CsCl-type TiRh was studied in PET-OMat-S (machine-learned potential) (remark: doubtful: the cell is unstable against strain in DFT), where its elastic stiffness constant C11 equals 109.0 GPa, its elastic stiffness constant C12 equals 214.5 GPa and its elastic stiffness constant C44 equals 50.28 GPa.
bcc Co was studied in DFT-PBEsol (remark: doubtful: the cell is unstable against strain in DFT), where its elastic stiffness constant C11 equals 196.9 GPa, its elastic stiffness constant C12 equals 243.5 GPa and its elastic stiffness constant C44 equals 150.5 GPa.
Within SevenNet-l3i5 (machine-learned potential), Cu2NiAl (Fm-3m) is found to have an elastic stiffness constant C11 of 130.2 GPa, an elastic stiffness constant C12 of 158.6 GPa and an elastic stiffness constant C44 of 99.76 GPa.
trigonal In2AlN2As (P3m1, #156) was studied in DFT-PBEsol (remark: doubtful: the cell is unstable against strain in DFT), where its elastic stiffness constant C11 equals 156.9 GPa, its elastic stiffness constant C12 equals 69.33 GPa, its elastic stiffness constant C13 equals 25.83 GPa, its elastic stiffness constant C33 equals 109.4 GPa and its elastic stiffness constant C44 equals -28.28 GPa.
Within PET-OMat-S (machine-learned potential), B2 MnPt (Pm-3m) (remark: not the ground state) is found to have an elastic stiffness constant C11 of 128.2 GPa, an elastic stiffness constant C12 of 159.6 GPa and an elastic stiffness constant C44 of 96.39 GPa.
Within DFT-PBEsol, cubic CeOSe (F-43m, #216) (remark: doubtful: the cell is unstable against strain in DFT) is found to have an elastic stiffness constant C11 of 149.3 GPa, an elastic stiffness constant C12 of 67.50 GPa and an elastic stiffness constant C44 of -993.7 GPa.
Within MACE-MPA-0 (machine-learned potential), cubic PtCoSi (F-43m, #216) is found to have an elastic stiffness constant C11 of 194.0 GPa, an elastic stiffness constant C12 of 181.6 GPa and an elastic stiffness constant C44 of -21.89 GPa.
Within DFT-PBE, Ta (Fm-3m) (remark: doubtful: the cell is unstable against strain in DFT) is found to have an elastic stiffness constant C11 of 110.4 GPa, an elastic stiffness constant C12 of 228.8 GPa and an elastic stiffness constant C44 of 62.21 GPa.
Within SevenNet-l3i5 (machine-learned potential), tetragonal FeAuGa2 (P4/mmm, #123) is found to have an elastic stiffness constant C11 of 159.2 GPa, an elastic stiffness constant C12 of 109.3 GPa, an elastic stiffness constant C13 of 110.2 GPa, an elastic stiffness constant C33 of 139.1 GPa and an elastic stiffness constant C44 of -34.79 GPa.
Within SevenNet-l3i5 (machine-learned potential), GeZnO2 (P3m1) (on the lattice of CdZnO2) is found to have an elastic stiffness constant C11 of 52.02 GPa, an elastic stiffness constant C12 of 39.07 GPa, an elastic stiffness constant C13 of 17.34 GPa, an elastic stiffness constant C33 of 40.01 GPa and an elastic stiffness constant C44 of -26.05 GPa.
Within SevenNet-l3i5 (machine-learned potential), tetragonal PbTiO2Se (P4mm, #99) is found to have an elastic stiffness constant C11 of 147.8 GPa, an elastic stiffness constant C12 of 79.66 GPa, an elastic stiffness constant C13 of 56.21 GPa, an elastic stiffness constant C33 of 85.24 GPa and an elastic stiffness constant C44 of -68.24 GPa.
Within BLYP, B2 HfIr (Pm-3m, #221) (remark: doubtful: the cell is unstable against strain in DFT) is found to have an elastic stiffness constant C11 of 184.3 GPa, an elastic stiffness constant C12 of 201.0 GPa and an elastic stiffness constant C44 of 53.35 GPa.
Within MACE-MPA-0 (machine-learned potential), rhombohedral FeMn2SnO6 (R3, #146) (remark: not the ground state) is found to have an elastic stiffness constant C11 of 226.6 GPa, an elastic stiffness constant C12 of 158.4 GPa, an elastic stiffness constant C13 of 106.2 GPa, an elastic stiffness constant C33 of 228.8 GPa and an elastic stiffness constant C44 of 12.56 GPa.
trigonal SbAlPAs (P3m1, #156) was studied in DFT-r2SCAN (remark: doubtful: the cell is unstable against strain in DFT), where its elastic stiffness constant C11 equals 110.7 GPa, its elastic stiffness constant C12 equals 36.19 GPa, its elastic stiffness constant C13 equals 5.37 GPa, its elastic stiffness constant C33 equals 22.32 GPa and its elastic stiffness constant C44 equals -7.84 GPa.
LaYO3 (P3m1) was studied in MACE-MPA-0 (machine-learned potential), where its elastic stiffness constant C11 equals 186.0 GPa, its elastic stiffness constant C12 equals 132.7 GPa, its elastic stiffness constant C13 equals 80.82 GPa, its elastic stiffness constant C33 equals 138.8 GPa and its elastic stiffness constant C44 equals 62.38 GPa.
Within SevenNet-l3i5 (machine-learned potential), rhombohedral Mg2CaHgS4 (R3m, #160) is found to have an elastic stiffness constant C11 of 104.7 GPa, an elastic stiffness constant C12 of 52.70 GPa, an elastic stiffness constant C13 of 46.40 GPa, an elastic stiffness constant C33 of 117.6 GPa and an elastic stiffness constant C44 of -48.87 GPa.